Simulation summary

Q: What does DFT (r2SCAN) give for a (1-34)-oriented SrMg8Hg3S12 surface [P1]?
A: The γ_surf is 0.53 J/m2.

Q: What does r2SCAN+rVV10 give for a (100)-oriented Tl2MnCl4 surface [P2_1/m]?
A: The γ_surf is 0.24 J/m2.

Q: What does DFT (r2SCAN) give for the (331) surface of Co2FeGa [Fm-3m]?
A: The γ_surf is 2.45 J/m2.

Task: estimate the DFT (r2SCAN) result for a (211)-oriented Ti4GeSi7 surface [I2_12_12_1].
Answer: γ_surf 1.86 J/m2

Task: estimate the DFT (r2SCAN) result for a (201)-oriented ErPtSi surface [Pnma].
Answer: γ_surf 1.57 J/m2

Task: estimate the DFT (r2SCAN) result for the (20-1) surface of Ta11NiSi24 [C2] (no spin).
Answer: γ_surf 2.02 J/m2

Q: What does DFT (r2SCAN) give for a (0001)-oriented BiAlTeO6 surface [P312]?
A: The γ_surf is 0.83 J/m2.

Q: What does r2SCAN+rVV10 give for a (10-12)-oriented La3AgSnS7 surface [P6_3]?
A: The γ_surf is 0.82 J/m2.

Q: What does r2SCAN+rVV10 give for a (010)-oriented K2ZrTe3 surface [P2_1/c]?
A: The γ_surf is 0.29 J/m2.

Q: What does DFT (r2SCAN) give for a (0001)-oriented Sc2HfN2 surface [R-3m]?
A: The γ_surf is 1.53 J/m2.

Q: What does DFT (r2SCAN) give for the (10-11) surface of WCo3 [P-6m2]?
A: The γ_surf is 2.24 J/m2.

Task: estimate the DFT (r2SCAN) result for a (0001)-oriented Ti4GaC3 surface [P6_3/mmc].
Answer: γ_surf 2.26 J/m2